Calculated properties

At the harmonic transition-state theory on rev-vdW-DF2 level, the reaction CCHCHCHCHC* + O* → CCHCHCCHC* + OH* on Ru(10-11) (remark: this method missed its lab check on barriers) shows a log10 of the forward rate constant in s⁻¹ (200 °C, per site at unit coverages) of -0.4, a log10 of the forward rate constant in s⁻¹ (300 °C, per site at unit coverages) of 2.0, a log10 of the forward rate constant in s⁻¹ (400 °C, per site at unit coverages) of 3.7 and a log10 of the backward rate constant in s⁻¹ (300 °C, per site at unit coverages) of 2.8.